With hybrid DFT (HSE06), we obtain for rhombohedral KHBr$_2$ in #166 (uniaxial [1$\bar{1}$00] strain of -2.4%) (remark: doubtful: the cell may not be fully relaxed; without LO-TO splitting) a highest zone-center phonon of 713 cm⁻¹.
With hybrid DFT (HSE06), we obtain for rhombohedral MoGeO$_2$ in #166 a bulk modulus of 163 GPa.
With DFT-PBEsol, we obtain for AuGaSe2 in R-3m a density of states within about 0.2 eV of the Fermi level of 0.075 states/eV per atom.
Calculations on antifluorite K$_2$Te (+4.5% axial strain along [001] at fixed cross-section) with WC yield an energy relative to the unstrained cell of 6.877 meV/atom and a uniaxial stress, positive in tension of 1.083 GPa.
With DFT (r2SCAN), we obtain for tetragonal GePtO$_4$ in #109 an electron effective mass of 0.46 electron masses.
With DFT (r2SCAN), we obtain for tetragonal Au$_2$AgIn$_2$Sn in #115 ((001) in-plane biaxial strain of -2.25%) a density of states within about 0.2 eV of the Fermi level of 0.331 states/eV per atom and a mean in-plane stress, positive in tension of -0.931 GPa.
Calculations on tetragonal NbPt$_2$Ag in #123 with DFT-PBEsol (remark: without LO-TO splitting) yield a highest zone-center phonon of 225 cm⁻¹.
Calculations on tetragonal TiPd$_2$In in #123 with DFT (r2SCAN) yield a volume of 16.7 Å³ per atom.